[r2SCAN] monoclinic CoNiAl₂(1 0 0) slab [P2₁, #4], 4.6 Å thick film: WF = 4.69 eV